## amorphous InGaZnO4, Ga atom (bonded to 5 O; 2.89 Å from the defect) at interstitial H (charge +1; as a hydroxyl; nearest metals Ga at 2.4 Å, Zn at 2.4 Å, Zn at 2.5 Å, Zn at 2.8 Å and Ga at 2.9 Å)
LAK on r²SCAN geometries results
remark: such values missed their lab check; a learned potential made the glass
⁷¹Ga quadrupole coupling constant (C_Q): 12.3 MHz